Calculated properties

Compound; Symmetry; Method; Mean atomic volume [Å³/atom]
B2TaNbO8; I-4m2; MACE-MPA-0 (machine-learned potential); 9.1